Ca$_{3}$Co$_{2}$O$_{6}$ (space group R$\bar{3}$c), Pt$_\text{Co}$ center (site 1 of 2), 1 of 8 replaced | HSE (remark: doubtful: it includes the strain energy of another functional's geometry) | substitution energy: 2.9 eV
Be$_{2}$Zn$_{3}$SSe$_{4}$ (space group Cm) | GGA-PBEsol | elastic Debye temperature: 345.0 K